* CuMg3Sr (#11): r²SCAN lattice constant a 5.835 Å, lattice constant b 6.094 Å, lattice constant c 7.503 Å, density 3.016 g/cm³, mean distance to the nearest neighbour 2.825 Å, β of the conventional cell 112.4 °
* MnCoFe6Pd2Ni2 (Pm): GGA-PBEsol (remark: doubtful) lattice constant a 4.422 Å, lattice constant b 2.546 Å, lattice constant c 12.38 Å, density 9.281 g/cm³, mean distance to the nearest neighbour 2.477 Å, β of the conventional cell 90.25 °
* V5S4 (#87), P(S), 1 in 12: r²SCAN lattice constant a 8.937 Å, lattice constant c 3.169 Å, mean distance from the doped site to its 6 nearest neighbours 2.405 Å, change in volume per atom 0.203 %
* barium molybdate(VI) (#15), Ir(Mo), 1 in 4: r²SCAN lattice constant a 7.958 Å, lattice constant b 12.78 Å, lattice constant c 5.626 Å, mean distance from the doped site to its 4 nearest neighbours 1.816 Å, change in volume per atom 0.518 %
* IrCa4O6 (#167), S(O), 1 in 24: r²SCAN lattice constant a 9.443 Å, lattice constant c 11.26 Å, mean distance from the doped site to its nearest neighbour 2.313 Å, change in volume per atom 3.124 %
* L12 titanium trialuminide, Pb(Ti), 6.25% Pb: r²SCAN lattice constant a 3.980 Å, mean distance from the doped site to its 12 nearest neighbours 2.902 Å, change in volume per atom 1.881 %
* Sn3InIr2Ca2 (#8): r²SCAN lattice constant a 10.79 Å, lattice constant b 4.362 Å, lattice constant c 7.574 Å
* Ni2Co5Fe3 (#8): GGA-PBEsol lattice constant a 15.20 Å, lattice constant b 2.453 Å, lattice constant c 5.886 Å
* CuCo4Ru2 (#156): GGA-PBEsol lattice constant a 2.572 Å, lattice constant c 28.31 Å
* PtTmP (#187): GGA-PBEsol lattice constant a 4.059 Å, lattice constant c 3.915 Å
* SnSi5Ge6 (#3), P(Ge) (next to 3 Si and 1 Sn), 1 in 12: r²SCAN lattice constant a 5.659 Å, lattice constant b 5.616 Å, lattice constant c 8.822 Å, mean distance from the doped site to its 4 nearest neighbours 2.407 Å, change in volume per atom -1.101 %
* Ti4MoAl3 (P4/mmm), Pb substituting for Al (site 2 of 3), 1 in 12: r²SCAN lattice constant a 4.297 Å, lattice constant c 7.016 Å, mean distance from the doped site to its 12 nearest neighbours 2.891 Å, change in volume per atom 1.566 %
* NiY2F8 (#12): HSE lattice constant a 9.429 Å, lattice constant b 7.050 Å, lattice constant c 4.594 Å, density 4.460 g/cm³, mean distance to the nearest neighbour 2.058 Å, β of the conventional cell 108.7 °
* Hg2Rh (#123), Mg(Hg), 1 in 16: r²SCAN lattice constant a 4.575 Å, lattice constant c 3.027 Å, mean distance from the doped site to its 10 nearest neighbours 2.955 Å, change in volume per atom -0.574 %
* PdCo3 (#123): GGA-PBEsol lattice constant a 2.568 Å, lattice constant c 7.025 Å
* SnNa2Br4 (#65): HSE lattice constant a 8.521 Å, lattice constant b 12.24 Å, lattice constant c 4.313 Å
* GaAuNi2 (#123), Ge(Ga), 1 in 8: r²SCAN lattice constant a 3.810 Å, lattice constant c 3.566 Å, mean distance from the doped site to its 12 nearest neighbours 2.627 Å, change in volume per atom 0.120 %
* TcP3 (Pnma): r²SCAN lattice constant a 15.39 Å, lattice constant b 3.118 Å, lattice constant c 5.140 Å, density 5.140 g/cm³, mean distance to the nearest neighbour 2.247 Å, shortest distance between two atoms 2.205 Å
* ZrHf2N (#65), B(N), 1 in 9: r²SCAN lattice constant a 4.862 Å, lattice constant b 9.149 Å, lattice constant c 3.211 Å, mean distance from the doped site to its 6 nearest neighbours 2.317 Å, change in volume per atom 1.095 %
* Co3Ru2 (#156), Ni(Ru) (site 4 of 4), 8.33% Ni: r²SCAN lattice constant a 2.598 Å, lattice constant c 20.38 Å, mean distance from the doped site to its 12 nearest neighbours 2.603 Å, change in volume per atom -1.067 %
* Ti2In (P63/mmc): r²SCAN lattice constant a 4.732 Å, lattice constant c 5.690 Å, density 6.338 g/cm³, mean distance to the nearest neighbour 2.770 Å, shortest distance between two atoms 2.732 Å
* Nb6O (C2/m), C substituting for O, 1 in 4: r²SCAN lattice constant a 4.904 Å, lattice constant b 9.657 Å, lattice constant c 4.904 Å, mean distance from the doped site to its 6 nearest neighbours 2.184 Å, change in volume per atom 0.351 %
* SrGaAlSe4 (P4/nbm): HSE lattice constant a 7.809 Å, lattice constant c 6.234 Å, density 4.370 g/cm³, mean distance to the nearest neighbour 2.526 Å, shortest distance between two atoms 2.393 Å
* MoNb2Ta2P5 (#187): r²SCAN lattice constant a 3.308 Å, lattice constant c 16.45 Å